Calculated properties

When Ca2Au2In3Al (Cm) is calculated with DFT (r2SCAN), the calculated band gap with SOC is 0.00 eV.
We ran DFT (r2SCAN) on Rh5IrPt6 (Immm) and found that its calculated band gap with SOC is 0.00 eV.